1. luzonite-type InGa₃N₄: PBE0 (remark: doubtful: it includes the strain energy of another functional's geometry) mixing enthalpy with respect to F-43m InN and F-43m GaN 44.90 meV per atom